Simulation summary

orthorhombic (Pca2_1) Hf$_{0.5}$Zr$_{0.5}$O$_{2}$(111) ferroelectric capacitor with Ru(0001) electrodes at zero bias, 6 cation planes thick, ordered alloy, hcp Ru strained to fit the film, abrupt single-domain model, polarization counted from cubic fluorite, polarized from bottom to top, with one added O atom just under cation plane 2 from the bottom (by its place in the cubic fluorite), one per 45 Å², neutral cell by RPBE on r2SCAN+rVV10 geometries (remark: not checked against measurements; the defect is spread over several sites) → formation energy of the added O (relative to O2 at 0 K, uncorrected) -1.20 eV